* CoCu<sub>15</sub> in P-6m2: r2SCAN meta-GGA density 9.160 g/cm³, mean distance to the nearest neighbour 2.526 Å, lattice constant a 5.057 Å, lattice constant c 8.285 Å, mean distance from the Co site to its 12 nearest neighbours 2.533 Å
* VNbMoRu<sub>3</sub> in P4mm: r2SCAN meta-GGA density 10.25 g/cm³, mean distance to the nearest neighbour 2.620 Å, lattice constant a 2.908 Å, lattice constant c 10.40 Å, mean distance from the Mo site to its 12 nearest neighbours 2.781 Å
* NaCl-type PuBi: GGA-PBEsol density 12.14 g/cm³, mean distance to the nearest neighbour 3.140 Å, lattice constant a 6.281 Å, mean distance from the Bi site to its 6 nearest neighbours 3.140 Å [measured: density 11.62 g/cm³ (NaCl type, X-ray density, X-ray diffraction), a = 6.35 Å (NaCl type, X-ray diffraction)]
* HgCdSSe in P3m1: r2SCAN meta-GGA density 6.389 g/cm³, mean distance to the nearest neighbour 2.596 Å, lattice constant a 4.272 Å, lattice constant c 13.94 Å, mean distance from the Cd site to its 4 nearest neighbours 2.630 Å
* IrNi<sub>7</sub> in Fm-3m, under uniaxial strain of +1.5% in the [001] direction: GGA-PBEsol density 11.40 g/cm³, mean distance to the nearest neighbour 2.478 Å, shortest distance from Ir to its first shell of neighbours 2.478 Å, longest distance from Ir to its first shell of neighbours 2.503 Å, mean transverse strain -0.542 %
* MoPt<sub>3</sub>NiSi<sub>7</sub> in Pmm2: r2SCAN meta-GGA density 8.338 g/cm³, mean distance to the nearest neighbour 2.407 Å, lattice constant a 3.926 Å, lattice constant b 8.266 Å, lattice constant c 5.747 Å, mean distance from the Pt site to its 8 nearest neighbours 2.511 Å
* CdBe<sub>3</sub>S<sub>3</sub>Te in R3m: GGA-PBEsol density 4.074 g/cm³, mean distance to the nearest neighbour 2.223 Å, lattice constant a 7.511 Å, lattice constant c 9.090 Å, mean distance from the Be site to its 4 nearest neighbours 2.232 Å
* ordered Sr<sub>0.2</sub>Ba<sub>0.8</sub>O in C2/m: GGA-PBEsol density 5.978 g/cm³, mean distance to the nearest neighbour 2.652 Å, lattice constant a 12.73 Å, lattice constant b 3.826 Å, lattice constant c 9.406 Å, β of the conventional cell 119.6 °
* NbMoSi<sub>2</sub>C<sub>4</sub> in P3m1, ordered P3m1 structure with 20% unlike-atom pairs: r2SCAN meta-GGA density 5.100 g/cm³, mean distance to the nearest neighbour 1.941 Å, lattice constant a 3.174 Å, lattice constant c 21.88 Å
* USb2 in P4/nmm: GGA-PBEsol (remark: not the ground state) density 10.39 g/cm³, mean distance to the nearest neighbour 3.049 Å, lattice constant a 4.250 Å, lattice constant c 8.523 Å, shortest distance from U to another atom 3.071 Å [measured: density 10.04 g/cm³ (tetragonal), a = 4.272, c = 8.741 Å (Cu2Sb type)]
* CaMgAg3AuIn2 in R3m, R3m order with 17% unlike pairs: GGA-PBEsol density 8.554 g/cm³, mean distance to the nearest neighbour 2.836 Å, lattice constant a 4.767 Å, lattice constant c 48.21 Å
* Cr4HfSe8 in P-3m1: GGA-PBEsol density 6.672 g/cm³, mean distance to the nearest neighbour 2.510 Å, lattice constant a 7.100 Å, lattice constant c 5.806 Å, mean distance from the Hf site to its 8 nearest neighbours 2.717 Å